DFT results

Formula, Space group, System, Functional, Remark, Result
amorphous oxide of Ga and Zn in the atomic ratio 1:5, -, "Ga atom (bonded to 4 O; 3.77 Å from the defect) at an O vacancy holding two H (charge 0; as two H on metals; the missing O was bonded to 1 Ga and 3 Zn; nearest metals Ga at 1.6 Å, Zn at 2.1 Å, Zn at 2.2 Å, Zn at 3.0 Å and Zn at 3.5 Å)", r²SCAN, not checked against measurements; a learned potential made the glass; includes a lasting rearrangement of the glass; with the core hole its sign may differ, initial-state ΔBE(Ga 1s) vs. the Ga mean in the defect-free film -0.13 eV; initial-state gallium 1s core-electron binding energy minus that of the same atom without the defect -0.05 eV
zinc-blende ZnSe, F-43m, "Sb on Zn's site, charge +1, no free-carrier scattering, 1e20 defects/cm³", HSE06 (partly with r2SCAN force constants) + T-matrix and Boltzmann transport, "the same calculation in r2SCAN missed its lab check on dopants that give free carriers; the defect's scattering is probably a little low; from a small supercell, whose images affect the defect strongly", "kL (T = 300 K, boundary scattering length 20 nm) 3.17 W m-1 K-1; kL (T = 300 K, boundary scattering length 100 nm) 5.17 W m-1 K-1; kL (T = 300 K, boundary scattering length 1000 nm) 7.08 W m-1 K-1"
amorphous oxide of In and Zn in the atomic ratio 2:1, -, "O atom (of a hydroxyl; neighbours In at 2.13 Å (which has 6 O), In at 2.16 Å (6 O); H at 0.992 Å; 0.99 Å from the defect) at interstitial H (charge +1; as a hydroxyl; nearest metals In at 2.6 Å, In at 2.7 Å, In at 3.0 Å, In at 3.1 Å and In at 3.1 Å)", HSE06 ΔSCF on r2SCAN geometries, "a learned potential made the glass; includes a lasting rearrangement of the glass; without the cell's charged background, about 0.2 eV higher per unit of positive charge", oxygen 1s core-level binding energy minus its mean value in the film without defects 0.89 eV
a-Ga₂O₃, -, "O atom (bonded to 3 Ga; 2.67 Å from the defect) at an O vacancy holding one H (charge +1; as H on metal; the missing O was bonded to 3 Ga; nearest metals Ga at 2.0 Å, Ga at 2.0 Å, Ga at 2.2 Å, Ga at 3.1 Å and Ga at 3.3 Å)", r²SCAN, such values missed their lab check; a learned potential made the glass, ¹⁷O C_Q 4.57 MHz; quadrupole asymmetry parameter η 0.68
zincblende InSb, -, "beryllium replacing indium, with the pure elements as reservoirs", r2SCAN+rVV10 with HSE06 band edges, an unsure finite-size correction; not checked against measurements, ΔHf (EF = E_VBM + Eg/2) 0.95 eV; equilibrium charge state for a mid-gap Fermi level -1 e
reaction Ir(cod)(Cp)* + O* → Ir(Cp)* + cyclo[CH(O)CH2CH2CHCHCH2CH2CH]* on Ir(211), -, "cod: 1,5-cyclooctadiene", harmonic transition-state theory on optB88-vdW//rev-vdW-DF2, "the same calculation in rev-vdW-DF2 missed its lab check on barriers; an adsorbate's ring lies on the surface, and has nearly left its metal; the saddle is only one stage's, and another may be higher; the barrier may be far too high, as the path may not begin at the reactant's lowest pose; DFT didn't follow the whole path", base-10 logarithm of the per-site forward rate constant in s⁻¹ at 200 °C and unit coverages -23.0; base-10 logarithm of the per-site forward rate constant in s⁻¹ at 300 °C and unit coverages -16.8; base-10 logarithm of the per-site forward rate constant in s⁻¹ at 400 °C and unit coverages -12.5
one Sr atom on defect-free freestanding single-layer 1T-SnS₂, -, -, HSE06+rVV10 on r2SCAN+rVV10 geometries, the same calculation in r2SCAN+rVV10 missed its lab check; may not be converged; at its deepest site an atom of Sn is displaced; a lower state that displaces an atom of the sheet isn't counted, "binding energy at the most stable site, relative to the free atom (positive = bound) 3.75 eV"
subsurface interstitial S under the Si-terminated tetragonal WSi2(112) surface, -, "1.2 S atoms/nm², most stable site up to 2.15 Å deep", rev-vdW-DF2, "this method missed its lab check on pure metals; metastable, as a structure with a displaced host atom lies over 1 eV lower", reaction energy for H₂S(g) → S(absorbed) + H₂(g) (negative if exothermic) 3.69 eV; relative energy (on-surface sulfur taken as zero) 5.08 eV
a single Rh adatom at an A step (with a square microfacet) of Zn(0001), -, -, r2SCAN+rVV10, "this method missed its lab check on metal adatoms; the adatom is metastable, as it's lower once it enters or rearranges the surface; the adatom is partly embedded, or the surface buckles under it", "step-foot adsorption energy, E_ads = E(slab+atom) − E(slab) − E(atom) -5.246 eV"
borophosphosilicate glass with three B and two P to 14 Si (modelled as Si28B6P4O75), -, "reaction P-O + H2S → P-SH + H-O of one molecule with one P-O bond, at one 1.56 Å bond picked as typical, with the attacked P bonded to 4 O, and the leaving O to 1 P and 1 Si at an angle of 134° to the bond", r2SCAN on r2SCAN+rVV10 geometries, the same calculation in r2SCAN+rVV10 missed its lab check on reaction energies; the glass is a bond-switching model, product-state energy with the free molecule plus empty glass as the zero of energy (negative = more stable) 1.04 eV
the aqueous oxidation of the Ge-Si bond of Ge(SiH3)(OH)2-SiH3 (a cluster model of SiGe) by H2O2 with NH3, -, "3 further explicit waters, etchant at 1 mol/L, its parts already together, multistep oxidation", LC-ωPBE-D3(BJ)/SMD//B3LYP-D4, this method missed its lab check; ωB97M-V's barriers for Ge and SiGe are far above those from measured etch rates, "ΔG‡(25 °C, largest rise from reactants or any earlier minimum) 79.0 kJ/mol; per-bond log10 TST rate (rate in s⁻¹) for 1 M preassociated etchant at T = 25 °C -1.0"
hafnium zirconium oxide (HfZrO₄), "P2₁, No. 4", "palladium replacing zirconium, an ordered alloy", r2SCAN with HSE06 band edges, less sure for a partly filled d or f shell; the carriers may be the host's own; a charge may not be stable; the host's gap may be too narrow, (3+/2+) triple donor level above the valence band 0.48 eV; (3+/2+) triple donor level below the conduction band 5.23 eV